Simulation summary

Task: estimate the r²SCAN+rVV10 with HSE06 band edges result for a film of silver(111) on zinc cyanamide (110) (remark: this method failed a lab check: a barrier's change between two metals on one substrate).
Answer: Schottky barrier Φn 2.82 eV and Schottky barrier Φp 2.10 eV

Q: What does r²SCAN with HSE06 band edges give for Gd3Si5 on InP(110) (remark: this method failed a lab check: a barrier's change between two contacts on one III–V crystal; this method failed a lab check: a barrier's change between two nitrides or other such compounds on Si or Ge; 4f levels left out)?
A: The Schottky barrier Φn is -0.0871 eV and the Schottky barrier Φp is 1.42 eV.

Task: estimate the r²SCAN+rVV10 with HSE06 band edges result for a film of α-W(100) on triclinic HZO(001) [baddeleyite (001)] (remark: this method failed a lab check: a barrier's change between two metals on one substrate).
Answer: Schottky barrier Φn 1.44 eV and Schottky barrier Φp 3.93 eV

Task: estimate the r²SCAN+rVV10 with HSE06 band edges result for a film of trinickel diselenide (10-11) on Ca4Bi2O(001) (remark: this method failed a lab check: a barrier's change between two metals on one substrate).
Answer: Schottky barrier Φn 0.979 eV and Schottky barrier Φp -0.0564 eV